Calculated properties

compound & symmetry & case & method & result \\
\hline
Al$_{2}$ScLaO$_{6}$ & P4/mmm & in the unit cell of LaLuAl$_{2}$O$_{6}$ & DFT (PBE) & mean NN distance 2.008 Å; average Sc-site bond length (12 nearest neighbors) 2.609 Å \\
yavapaiite-type MoBaP$_{2}$O$_{8}$ & - & - & WC & calculated band gap E$_{g}$ 0.00 eV \\
Ag2Cu3InSn2 & Pm & +4.5% shear strain between [001] and [010] & DFT (r2SCAN) & mean NN distance 2.635 Å; shortest center-to-vertex distance in the In coordination polyhedron 2.746 Å; distance from indium to the furthest atom in its first coordination sphere 3.003 Å \\
NbYN$_{2}$S & P$\bar{6}$m2 & uniaxial strain ∥ [0001]: +1%, transverse dimensions constant & MACE-MPA-0 (machine-learned potential) & min. optical phonon freq. at Γ (imag. as negative) 56.56 cm^-1 \\